First-principles data

| formula | symmetry | system | theory | result |
|---|---|---|---|---|
| HfVW | P3m1 | same cell size and shape as TiVW | PBEsol | ρph(300 K) in the ab plane 24.91 micro-ohm cm; phonon-limited resistivity along the c axis at 300 K 19.04 micro-ohm cm; electron-phonon coupling constant λ 0.759; electronic MFP λe (T = 300 K) 3.526 nm |
| SrThBr6 | R-3 | same cell size and shape as SrThCl6 | r2SCAN | mean NN distance 2.831 Å; mean bond length between the Br site and its 2 nearest neighbours 2.889 Å |